Calculated properties

When FeCo2Ni (P3m1) is calculated with DFT-r2SCAN, the unit-cell edge length a is 2.480 angstrom and the lattice parameter c is 24.60 angstrom.